{"compound": "ZrSnTe10", "space_group": "Amm2", "method": "DFT (LDA)", "remark": "doubtful: it includes the strain energy of another functional's geometry", "mixing energy relative to ZrTe5 and SnTe5 in the Cmcm structure [meV atom⁻¹]": 23.48}